1. bare Pnma-NiSi(010) (shortest cell edge along b), S atom (in F2S; bonded to 2 F, and to Ni of the surface) of reacted SF4 (split into F2S (on Ni) and 2 × F (on Si)), θ = 0.89 nm⁻²: r2SCAN on r2SCAN+rVV10 geometries (remark: the thin slab distorts; the surface is metastable, as it has a lower form; other products may be lower) ground-state QTAIM charge of S 1.16 e, Bader charge on core-ionised S, counting the hole's positive charge 0.75 e, Bader electron gain ΔN of the adsorbate in response to core ionization (overestimates the transferred charge) 1.04